## F6NaRe in No. 166
SevenNet-l3i5 (machine-learned potential) results
ΔEf: -2.35 eV atom⁻¹

## BaSn4Sr in No. 10
r²SCAN results
ΔEf: -0.65 eV atom⁻¹

## SrNiSO6 in P312
PBEsol results
Debye temperature from elastic wave velocities: 555.6 K

## CaF12Ni4Sr in No. 12, (001) biaxial strain, ε = +2%
PBEsol results
atomic volume: 13.3 Å³ per atom

## Se3Sn2Zn in No. 71
r²SCAN results
near-Fermi-level density of states (DOS, window half-width ≈ 0.2 eV): 0.084 states/eV per atom

## C9H5N in No. 2
r²SCAN+D3(BJ) results
theoretical minimum direct energy gap: 3.162 eV

## Sr2IrNi in R3m
PET-OMat-S (machine-learned potential) results
single-crystal elastic constant C11: 94.31 GPa
single-crystal elastic constant C12: 36.75 GPa
single-crystal elastic constant C13: 0.12 GPa
single-crystal elastic constant C33: 0.04 GPa
single-crystal elastic constant C44: 0.00 GPa

## Ca2Mg2Se5Sn in No. 107
r²SCAN results
ΔEf: -1.53 eV atom⁻¹

## CsO2Rb in No. 5, ordered, space group C2, 62% unlike pairs
r²SCAN results
theoretical Eg: 2.40 eV

## Hf3NV in No. 221
HSE06 results
theoretical Eg: 0.00 eV

## Cd3Hg2Te5 in No. 44
HSE06 results
theoretical minimum direct energy gap: 0.791 eV

## Al3FeRh2 in No. 123
r²SCAN results
atomic volume: 12.6 Å³ per atom